DFT results

Within SevenNet-l3i5 (machine-learned potential), a titanium atom occupying a niobium lattice site (Ti_Nb) in NbC (niobium carbide) (space group I4/mmm) (under -0.8% of biaxial strain in the (001) plane, 1 in 16) is found to have a substitution energy of -1.12 eV. Within DFT-PBEsol, the (11-20) surface of AgCu2 (space group P-3m1) (4.0 Å film) is found to have an E_vac − EF of 4.46 eV.